Computed values

When YFe2Ge2 (I4/mmm) is calculated with DFT-PBEsol, the formation energy is -0.53 eV/atom.

When AcSn$_2$Br$_7$ (P2$_1$) is calculated with r²SCAN+rVV10, the net magnetic moment is 0.00 μB/atom.